With r²SCAN, we obtain for the (001) facet of Li2Zn5TiS8 in P-4, #81 a surface formation energy of 0.54 J m-2. Calculations on the (103) facet of Pt2AuAl in P4/mmm, #123 with r²SCAN yield a surface formation energy of 1.44 J m-2. Calculations on the (11-21) facet of Hf2TiW3 in P6_3/mmc, #194 with r²SCAN yield a surface formation energy of 2.87 J m-2. Calculations on the (11-1) surface of ZrGe8Si3Se24 in P1 with r2SCAN+rVV10 yield a surface formation energy of 0.52 J m-2. Calculations on the (001) facet of ThRu2Si2 in I4/mmm, #139 (another cut) with r2SCAN+rVV10 yield a surface formation energy of 2.06 J m-2. With r²SCAN, we obtain for the (211) facet of MgCr3N4 in Pm-3m, #221 a surface formation energy of 2.29 J m-2. Calculations on the (111) facet of Ti2CuAuSi2 in P-4m2, #115 with r²SCAN yield a surface formation energy of 1.36 J m-2. Calculations on the (0001) facet of Ba6AsH6I3 in R-3m, #166 with r²SCAN yield a surface formation energy of 0.36 J m-2. With r²SCAN, we obtain for the (001) facet of Ta2WRe4Al in I4/mmm, #139 a surface formation energy of 3.69 J m-2. With r2SCAN+U, we obtain for the (311) surface of Ni2SiO4 in Fd-3m a surface formation energy of 1.96 J m-2. Calculations on the (001) facet of Ti3TaO3N in P4mm, #99 with r²SCAN yield a surface formation energy of 0.94 J m-2. With r²SCAN, we obtain for the (11-20) surface of TiVMoN3 in R3 a surface formation energy of 3.11 J m-2. Calculations on the (110) facet of SnGe2S6 in Fdd2, #43 with r2SCAN+rVV10 yield a surface formation energy of 0.48 J m-2. With r²SCAN, we obtain for the (30-2) facet of Sr3La2Te2O12 in P2_1/c, #14 (remark: perhaps lowered by a distortion) a surface formation energy of 0.92 J m-2. Calculations on the (21-30) surface of MnAuS2 in P-6m2 with r²SCAN yield a surface formation energy of 0.36 J m-2. With r2SCAN+U+rVV10, we obtain for the (1-11) facet of CuCrO4 (copper(II) chromate) in P-1, #2 a surface formation energy of 0.40 J m-2. Calculations on the (02-21) surface of GaAl31Sb38 in R3 with r2SCAN+rVV10 (remark: may be polar) yield a surface formation energy of 0.83 J m-2. Calculations on the (12-32) surface of Ba4CuZn3Si19 in R3c with r²SCAN yield a surface formation energy of 0.92 J m-2. With r2SCAN+rVV10, we obtain for the (110) facet of PtPbBi in F-43m, #216 a surface formation energy of 0.65 J m-2. With r²SCAN, we obtain for the (112) surface of Hf2Ni2InSb in I-42d (no spin) (remark: may be polar) a surface formation energy of 1.85 J m-2. With r²SCAN, we obtain for the (01-11) facet of Ba2Pd3Ag8Cd6 in R-3m, #166 a surface formation energy of 0.78 J m-2. With r²SCAN, we obtain for the (130) facet of Sc4WRu5 in P4/m, #83 a surface formation energy of 2.36 J m-2. Calculations on the (11-2) facet of RbSiF5 in P2_1/c, #14 with r2SCAN+rVV10 yield a surface formation energy of 0.26 J m-2. With r²SCAN, we obtain for the (101) surface of AgCd2AlS4 in I-42m a surface formation energy of 0.50 J m-2.